DFT results

Task: estimate the r²SCAN+rVV10 result for the reaction HfCl4 → HfCl3* + Cl* at a full inhibitor layer of methanethiol (bound by MeSH → CH3S* + ½ H2; 6.3 per nm²), less one molecule per cell, on bare Ru(0001) (1.57 nm² cell) (remark: not checked against measurements; an unconfirmed saddle; the inhibitors move aside, over an unknown barrier).
Answer: transition-state energy (relative to the separated reactants) -1.62 eV, activation barrier (from the adsorbed state) 0.28 eV and shift of the transition-state energy by the inhibitor (inhibited less uninhibited surface, each at its best site) 1.20 eV

Task: estimate the r²SCAN+rVV10 result for the reaction [C4H10N]H* + HfCp(NMe2)3 → [C4H10N]Hf(C5H5)(NMe2)2* + HNMe2 (HfCp(NMe2)3 = (cyclopentadienyl)tris(dimethylamido)hafnium) at a full inhibitor layer of butylamine (bound by BuNH2 → C4H11N*; 1.7 per nm²) on amorphous Si3N4, surface groups: 4.3 NH2/nm² + 4.3 NH/nm² (1.16 nm² cell) (remark: not checked against measurements; an unconfirmed saddle; its edge-sharing tetrahedra may be unusually reactive; one patch of a glass that a learned potential made; other bonds change too; the slab has a lower form).
Answer: transition-state energy (relative to the separated reactants) -0.02 eV and activation barrier (from the adsorbed state) 1.05 eV

Task: estimate the rev-vdW-DF2//r²SCAN+rVV10 result for the reaction O-H* + MoO2Cl2 → O-MoO2Cl* + HCl at a full inhibitor layer of butanoic acid (bound by nPrCOOH + OH* → C4H7O2* + H2O; 3.4 per nm²), less one molecule per cell, on non-crystalline SiO2 with 4.1 surface OH groups per square nanometer (1.45 nm² cell) (remark: not checked against measurements; one patch of a glass that a learned potential made; the slab has a lower form).
Answer: transition-state energy (relative to the separated reactants) -0.13 eV, activation barrier (from the adsorbed state) 0.51 eV, reaction energy (from the separated reactants to the adsorbed products) -0.28 eV and reaction energy (from the separated reactants to the separated products) -0.10 eV

Task: estimate the rev-vdW-DF2//r²SCAN+rVV10 result for the reaction MoCl5 → MoCl4* + Cl* at a full inhibitor layer of 1,3-diisopropylimidazol-2-ylidene (bound by IiPr → C9H15N2* + ½ H2; 1.3 per nm²) on clean (110) facet of W (1.48 nm² cell) (remark: not checked against measurements; an unconfirmed saddle; the inhibitors move aside, over an unknown barrier).
Answer: transition-state energy (relative to the separated reactants) -5.57 eV, activation barrier (from the adsorbed state) 0.11 eV and shift of the transition-state energy by the inhibitor (inhibited less uninhibited surface, each at its best site) 0.57 eV

Task: estimate the ωB97M-V//r²SCAN+rVV10 result for the reaction O-H* + MoO2Cl2 → O-MoO2Cl* + HCl at a full inhibitor layer of dichlorodimethylsilane (bound by SiMe2Cl2 + H* → SiC2H6Cl* + HCl; 3.6 per nm²), less one molecule per cell, on amorphous Al2O3 with 7.2 OH per nm² (1.11 nm² cell) (remark: not checked against measurements; one patch of a glass that a learned potential made; the slab has a lower form).
Answer: transition-state energy (relative to the separated reactants) 0.64 eV, activation barrier (from the adsorbed state) 1.32 eV, reaction energy (from the separated reactants to the adsorbed products) 0.32 eV and reaction energy (from the separated reactants to the separated products) -0.05 eV

Task: estimate the rev-vdW-DF2//r²SCAN+rVV10 result for the reaction [C6H13S]* + Ru(EtCp)2 → EtCp* + [C6H13S]Ru(EtCp) (Ru(EtCp)2 = bis(ethylcyclopentadienyl)ruthenium) at a full inhibitor layer of hexanethiol (bound by HexSH → C6H13S* + ½ H2; 5.6 per nm²) on clean TiN(100) (1.78 nm² cell) (remark: not checked against measurements; a surface atom is drawn up, over an unknown barrier; from a constrained structure, not a true saddle; its electronic state is in doubt).
Answer: transition-state energy (relative to the separated reactants) 10.60 eV and activation barrier (from the adsorbed state) 11.02 eV